Computed values

At the PBEsol level, BaSrCa2Au4Zn4 (space group C2/m) shows a Ba–neighbour distance averaged over the 14 closest atoms of 3.531 angstrom and a Sr–neighbour distance averaged over the 14 closest atoms of 3.508 angstrom.

According to PBEsol, Ba2SrCa3Mg6 (space group C2/m) has a Ba–neighbour distance averaged over the 14 closest atoms of 3.770 angstrom and a Sr–neighbour distance averaged over the 14 closest atoms of 3.755 angstrom.

At the r²SCAN level, Ba2SrCu6Ga3 (space group C2/m) shows a Ba–neighbour distance averaged over the 14 closest atoms of 3.519 angstrom and a Sr–neighbour distance averaged over the 14 closest atoms of 3.506 angstrom.